{"formula": "theta-Al2O3", "sg": "C2/m", "case": "vacancy of O next to a vacancy of O, charge -1, spin 1/2, on the O site with 3 Al at a mean 1.83 Å and the O site with 3 Al at a mean 1.79 Å, about C1 symmetry, nucleus: Al with 3 O at 1.79 to 1.84 Å, 3.15 Å from the atom with the most spin", "xc": "r2SCAN on HSE06 geometries", "remark": "the isotropic part lacks core polarization", "a_iso(²⁷Al) [MHz]": 315, "b(²⁷Al) = (A∥ − A_iso)/2 [MHz]": 17.5}
{"formula": "AlN", "case": "substitutional Ir on the Al site (Ir_Al), charge 0, spin 1, about C3v symmetry, nucleus: Al with 4 N at 1.88 to 1.91 Å, 2.96 Å from the atom with the most spin, mean of 3 alike", "xc": "r2SCAN on HSE06 geometries", "remark": "the isotropic part lacks core polarization", "a_iso(²⁷Al) [MHz]": -2.58, "b(²⁷Al) = (A∥ − A_iso)/2 [MHz]": 0.61}